Calculated properties

According to PBEsol on HSE06 geometries, Nb on Hf's site next to interstitial H in monoclinic HfO2 in P21/c (charge -1, spin 1/2, about C1 symmetry, nucleus: Hf with 7 O at 2.01 to 2.27 Å, 3.9 Å from the atom with the most spin) has a net spin on the atom (in its Voronoi cell) of 0.008 electrons.

According to DD-PBE0 on HSE06 geometries, interstitial Ru in 4H-SiC in P63mc (4H polytype, charge +1, spin 1/2, about Cs symmetry, nucleus: Ru with 6 Si at 2.14 to 2.63 Å and 6 C at 2.19 to 2.35 Å, part of the defect and with the most spin) has a net spin on the atom (in its Voronoi cell) of 0.504 electrons.

At the DD-PBE0 on HSE06 geometries level, a defect pair of indium on a lattice site and the nickel interstitial in diamond cubic Si in Fd3̄m (charge 0, spin 1/2, about Cs symmetry, nucleus: In with 4 Si at 2.48 to 2.68 Å and 1 Ni at 2.53 Å, part of the defect, 2.53 Å from the atom with the most spin) shows a net spin on the atom (in its Voronoi cell) of 0.101 electrons.

At the PBEsol on HSE06 geometries level, Al on Hf's site next to Y on Zr's site in HfZrO4 in Pc (polar orthorhombic phase, Hf and Zr in alternate (001) planes, charge -1, spin 1/2, about C1 symmetry, nucleus: Y with 7 O at 2.13 to 2.45 Å, part of the defect, 2.45 Å from the atom with the most spin) (remark: this charge is never the stable one) shows a net spin on the atom (in its Voronoi cell) of -0.003 electrons.

At the r2SCAN on HSE06 geometries level, a defect pair of a gallium dopant on a zirconium site and a niobium dopant on a zirconium site in monoclinic ZrO₂ in P2₁/c (charge -1, spin 1/2, about C1 symmetry, nucleus: Zr with 7 O at 2.06 to 2.27 Å, 3.43 Å from the atom with the most spin) shows a net spin on the atom (in its Voronoi cell) of 0.009 electrons.

At the PBEsol on HSE06 geometries level, a defect pair of a nitrogen dopant on a phosphorus site and a silicon dopant on a gallium site in zinc blende GaP in F4̄3m (charge 0, spin 1/2, about Cs symmetry, nucleus: Ga with 4 P at 2.35 to 2.41 Å, 4.07 Å from the atom with the most spin, mean of 2 alike) (remark: probably depends on the cell's size) shows a net spin on the atom (in its Voronoi cell) of 0.025 electrons.

At the PBEsol on HSE06 geometries level, cadmium on a lattice site in diamond (C) (charge -1, spin 1/2, about C3v symmetry, nucleus: Cd with 12 C at 1.90 to 2.60 Å, part of the defect, 1.94 Å from the atom with the most spin) (remark: a mean over unlike nuclei or directions) shows a net spin on the atom (in its Voronoi cell) of 0.124 electrons.

At the r2SCAN on HSE06 geometries level, a platinum dopant on an indium site in zinc blende InP in F4̄3m (charge +1, spin 1, about Cs symmetry, nucleus: In with 4 P at 2.55 to 2.61 Å, 4.17 Å from the atom with the most spin) (remark: the ground state is unsure) shows a net spin on the atom (in its Voronoi cell) of 0.025 electrons.